First-principles data

We ran r2SCAN on BaAu11Si [C2/m, monoclinic] and found that its calculated band gap Eg is 0.00 eV.

When Ba2IrPdZn6 [Fm-3m] is calculated with r2SCAN, the E_form is -0.38 eV per atom.

When Tl2HgSnTe4 [I-42m, tetragonal] is calculated with r2SCAN+rVV10, the average atomic basin volume of thallium from Bader analysis is 29.3 Å3, the average atomic basin volume of mercury from Bader analysis is 26.2 Å3, the average atomic basin volume of tin from Bader analysis is 23.4 Å3 and the average atomic basin volume of tellurium from Bader analysis is 38.0 Å3.

We ran r2SCAN+rVV10 on La4CBiSb [Cmcm] and found that its net magnetization is 0.063 T and its DOS spin polarization at EF is 8 %.